Y-substituted wurtzite GaN (25% cation-site substitution) (σ = 0, single SQS configuration, Ga36Y12N48) was studied in DFT-LDA (remark: the same calculation in r2SCAN+rVV10 missed its lab check), where its optical permittivity perpendicular to c equals 6.31 and its optical permittivity along c equals 6.37.
In-substituted wurtzite GaN (8.33% cation-site substitution) ((0001) layer biaxially strained by -3%, one Ga44In4N48 quasirandom cell, no configurational averaging) was studied in r2SCAN+rVV10 (remark: this method missed its lab check), where its optical permittivity perpendicular to c equals 5.33 and its optical permittivity along c equals 5.77.